We ran PET-MAD-S 1.6 (machine-learned potential) on the (100) PtPdSi2 surface [#31] (film 5.3 angstroms in thickness) and found that its surface energy per unit area is 1.5 J/m².
When Mg2Cd2Zn3HgTe8 [#8] is calculated with r2SCAN, the directionally averaged hole effective mass (harmonic mean) is 0.265 m₀ and the E_mix (ref. MgCdHg2Te4 and MgCdZn2Te4, both Pmm2) is 1.292 meV/atom.
When the (100) Hf6CN5 surface [#12] (film 20.3 angstroms in thickness) is calculated with r2SCAN, the work function is 2.1 eV.
We ran LDA on a neutral vacant As site (site 5 of 7) in Ga3B4As7 [#8] (cell size N_atoms = 42) (remark: doubtful) and found that its total magnetic moment per cell is 0.001 μ_B and its maximum local spin moment is 0.000 μ_B.
When L10 PdAu [#123] is calculated with LDA, the mean atomic volume is 15 Å^3/atom.
When the (100) NbWO4 surface [#65] (film 7.0 angstroms in thickness) is calculated with PET-MAD-S 1.6 (machine-learned potential), the surface energy per unit area is 1.8 J/m².
When the (10-10) MgAl surface [#166] (film 10.5 angstroms in thickness) is calculated with PBEsol, the surface energy per unit area is 0.9 J/m².
When InS [#12] is calculated with PBE+D3(BJ), the mean interlayer d-spacing is 3.960 Å.
We ran PBEsol on the neutral N interstitial in rock-salt VC (cell size N_atoms = 32) and found that its N(E) within ~0.4 eV of EF is 0.470 states/eV per atom.
When Sn substituting for In in LaCu2InO4 [P-1] (1 in 4) is calculated with PBE (remark: doubtful: it relaxed to a cell whose proportions differ from the given one's by over 8%), the substitutional energy is 0.8 eV.
We ran PBEsol on the (010) NbVO5 surface [#8] (film 5.6 angstroms in thickness) and found that its conduction band minimum below the vacuum level is 4.8 eV.
We ran PBEsol on the (010) Ga2AlAs3 surface [#8] (film 6.0 angstroms in thickness) and found that its calculated E_gap is 0.2 eV.